{"compound": "monoclinic Sc₃PtGa₃", "space_group": "C2/m", "method": "r2SCAN", "D(EF) with spin-orbit interaction [per eV per atom]": 0.48}
{"compound": "monoclinic CuAuSe₄", "space_group": "P2/c", "method": "r2SCAN", "D(EF) with spin-orbit interaction [per eV per atom]": 0.016}
{"compound": "trigonal YPt₂O₆", "space_group": "P-31m", "method": "r2SCAN", "D(EF) with spin-orbit interaction [per eV per atom]": 0.82, "cohesive energy including spin-orbit coupling [eV atom⁻¹]": 5.01}
{"compound": "orthorhombic Hf₄CoNi₃", "space_group": "Pmm2", "method": "r2SCAN", "D(EF) with spin-orbit interaction [per eV per atom]": 0.67, "cohesive energy including spin-orbit coupling [eV atom⁻¹]": 5.76}
{"compound": "Cu3Mn3Te2O16", "space_group": "Cm", "method": "r2SCAN+U", "D(EF) with spin-orbit interaction [per eV per atom]": 0.13}
{"compound": "monoclinic Sc₄CoAu", "space_group": "C2/c", "method": "r2SCAN", "D(EF) with spin-orbit interaction [per eV per atom]": 0.83}
{"compound": "tetragonal Hf₂AgZn₂", "space_group": "P4/mbm", "method": "r2SCAN", "D(EF) with spin-orbit interaction [per eV per atom]": 0.52}
{"compound": "MgPt4", "space_group": "Imma", "method": "r2SCAN", "D(EF) with spin-orbit interaction [per eV per atom]": 0.63, "cohesive energy including spin-orbit coupling [eV atom⁻¹]": 4.88}
{"compound": "tetragonal PdCuAu₁₄", "space_group": "P4/mmm", "method": "r2SCAN", "D(EF) with spin-orbit interaction [per eV per atom]": 0.28}
{"compound": "Sr2Ir3ZnSb4", "space_group": "P-4m2", "method": "r2SCAN", "D(EF) with spin-orbit interaction [per eV per atom]": 0.46}
{"compound": "La5Pt2In4", "space_group": "Pbam", "method": "r2SCAN", "D(EF) with spin-orbit interaction [per eV per atom]": 0.63}
{"compound": "tetragonal SmIr₂Ge₂", "space_group": "P4/nmm", "method": "r2SCAN", "D(EF) with spin-orbit interaction [per eV per atom]": 0.48}